Calculated properties

| Compound | Space group | System | Functional | Result |
|---|---|---|---|---|
| Cd2Zn4SeTe5 | P3m1 | - | r²SCAN | volume 29.5 Å³/atom |
| Ga₄B₃As₇ | R3 | - | GGA-PBEsol | volume 18.3 Å³/atom |
| Al3NbMo4 | P4/mmm | -1% biaxial strain in the (100) plane | DFT-LDA | computed band gap 0.00 eV |
| AgAuSrO2 | C2/c | - | r²SCAN | hole mass (harmonic mean over directions) 0.549 m_e |
| MgZrZn | P4/nmm | - | GGA-PBEsol | elastic constant C44 56.51 GPa |
| BaTa4C6 | P4/mmm | - | SG4 | volume 14.8 Å³/atom |
| SiGe3 | R3m | - | GFN1-xTB (tight binding) | volume 23.7 Å³/atom |
| MgVF₆ | I4/mmm | - | r²SCAN | density of states within about 0.4 eV of the Fermi level 0.507 states/eV per atom; spin polarisation near the Fermi level 100 %; largest spin moment on one atom 1.012 μB |